crystal  space group  system  method  remark  result  experimental value
AuInSn  P3m1  -  TPSS  -  N(E) within ~0.2 eV of E$_F$ 0.416 states/eV per atom; Fermi velocity averaged over the Fermi surface 10.56 10⁵ m/s  -
Cu2TlTe2  I4/mmm  at 3 GPa  DFT-PBE  -  volume per atom 23.5 Å³/atom  -
MgTiCo6C2  P4/mmm  -  MACE-MPA-0 (machine-learned potential)  -  wavenumber of the lowest-lying optical phonon at the Brillouin zone centre (negative if imaginary) 101.0 1/cm  -
BaSSb$_2$Ti$_2$  P4/mmm  +1.6% uniaxial strain along [001], other dimensions held  DFT-PBEsol  -  N(E) within ~0.2 eV of E$_F$ 0.940 states/eV per atom; spin polarisation near the Fermi level 29.07 %; largest local spin magnetic moment μ$_{spin}$ 0.517 μ_B; strain energy 1.608 meV atom⁻¹; uniaxial stress (+ tensile, − compressive) 1.288 GPa  -
BiMg$_{14}$Si  Amm2  +0.75% biaxial strain in the (001) plane  DFT-PBE  -  longest Mg bond length in the first coordination shell 3.379 Å; strain along the (001) plane normal -0.545 %  -
zinc tantalate  C2/m  at 5 GPa  PBE0@PBE  -  calculated band gap 6.53 eV  ZnTa2O6 (Pbcn) at ambient pressure: band gap = 4.36 eV
Al$_2$O$_6$ScY  P4/mmm  -  DFT-PBE  doubtful: it includes the strain energy of another functional's geometry  ΔE$_f$ -3.00 eV per atom  -
Au$_3$Pd  Pm-3m  on the lattice of NiAu3  PET-OMat-S (machine-learned potential)  -  bulk modulus B 204 GPa  -
ordered ZrGe$_{0.5}$Si$_{0.5}$O$_4$  I-4  +2.4% uniaxial strain along [110]  PW91  -  volume per atom 10.5 Å³/atom  -
Fe2Co2MnO8  C2221  -  PBE+U  -  volume per atom 11.1 Å³/atom  -
tetragonal strontium zirconium oxide  I4/mcm  -  MACE-MPA-0 (machine-learned potential)  -  wavenumber of the lowest-lying optical phonon at the Brillouin zone centre (negative if imaginary) -92.07 1/cm  -
ordered MoS$_{0.25}$Se$_{1.75}$  Pm  +2% uniaxial strain along [100]  r2SCAN+D3(BJ)  -  unit cell dimension a 5.801 Å; unit-cell edge length b 3.269 Å; length of lattice vector c 12.91 Å; crystal density 6.572 g/cm3; average distance from each atom to its closest neighbor 2.496 Å; distance from molybdenum to the closest atom in its first coordination shell 2.413 Å  -
MoS$_4$Ti  P-6m2  +1.5% uniaxial strain along [1-100]  PBE+D3(BJ)  -  volume per atom 17.9 Å³/atom  -
Hf3Al3C5  P63/mmc  -  vdW-DF-C09  doubtful: it includes the strain energy of another functional's geometry  ΔE$_f$ -0.66 eV per atom  -
Al$_2$LaO$_6$Y  R32  -1% biaxial strain in the (0001) plane  PET-MAD-S 1.6 (machine-learned potential)  -  volume per atom 10.4 Å³/atom  -
ordered Sn$_{0.75}$Ge$_{0.25}$Se  Imma  -  DFT (r2SCAN)  -  reciprocal of the direction-averaged inverse hole effective mass 0.136 m₀  -
alpha-aluminum trifluoride  R-3c  at 8 GPa  DFT-PBE  doubtful  reciprocal of the direction-averaged inverse hole effective mass 3.538 m₀  -
AsGa$_6$P$_2$Sb$_3$  P3m1  +4.5% shear strain between [0001] and [11-20]  DFT-PBEsol  -  average distance from each atom to its closest neighbor 2.467 Å; distance from gallium to the closest atom in its first coordination shell 2.357 Å; longest Ga bond length in the first coordination shell 2.655 Å  -
cubic perovskite CaMoO$_3$  Pm-3m  -  DFT-PBEsol  -  crystal density 5.109 g/cm3; average distance from each atom to its closest neighbor 2.117 Å; unit cell dimension a 3.911 Å; average nearest-neighbor distance at the 12-coordinate Ca site 2.765 Å  CaMoO3 (perovskite type, Pnma): density = 5.171 g/cm³ (X-ray cell volume)
Mo$_4$W$_3$  Fmmm  -  DFT-PBE  -  volume per atom 16.0 Å³/atom  -
GeHfO$_8$Sn$_2$  Cm  -  DFT-PBE  doubtful  reciprocal of the direction-averaged inverse hole effective mass 5.861 m₀  -
β-trimagnesium diarsenide  P-3m1  -2% biaxial strain in the (10-10) plane  PBE+D3(BJ)  -  calculated band gap 0.79 eV  unstrained Mg3As2 (cubic, Ia-3): band gap = 2.6 eV
BiNiY  F-43m  on the lattice of YPtBi  DFT-PBEsol  -  wavenumber of the lowest-lying optical phonon at the Brillouin zone centre (negative if imaginary) 113.7 1/cm  -
BaSi  Cmcm  +1.5% biaxial strain in the (001) plane  DFT-PBEsol  -  N(E) within ~0.2 eV of E$_F$ 0.380 states/eV per atom; strain energy 3.257 meV atom⁻¹; mean in-plane stress (negative in compression) 1.133 GPa  -
AlB$_5$N$_6$  P-62m  -  PBE0  -  calculated band gap 5.92 eV  -
Co$_9$Mo  P-6m2  -  EAM (force field)  -  volume per atom 11.7 Å³/atom  -
CO$_4$Si  Cmmm  at 10 GPa  r2SCAN+rVV10  -  volume per atom 6.9 Å³/atom  -
AsLi$_5$O  F-43m  -  DFT-PBE  -  conduction-band effective mass 0.07 m₀  -
BaCaNb2O6  P4/mmm  -  WC  doubtful  N(E) within ~0.2 eV of E$_F$ 0.243 states/eV per atom  -
Se$_3$Te  P4/mmm  +0.8% uniaxial strain along [001]  DFT-PBEsol  without LO-TO splitting  highest optical phonon frequency at Γ 169 1/cm  -
CoFe$_4$Ni$_3$  I4/mmm  -  WC  -  N(E) within ~0.2 eV of E$_F$ 0.818 states/eV per atom; spin polarisation near the Fermi level -42.61 %; largest local spin magnetic moment μ$_{spin}$ 2.575 μ_B  -
CuAlTi2O6  R3  -  rigid-ion Morse (force field)  -  Voigt–Reuss–Hill shear modulus 80.57 GPa; E$_{Hill}$ 211.5 GPa; second-order elastic constant C$_{11}$ 356.5 GPa; second-order elastic constant C$_{12}$ 142.0 GPa; second-order elastic constant C$_{13}$ 87.19 GPa; second-order elastic constant C$_{33}$ 352.1 GPa  -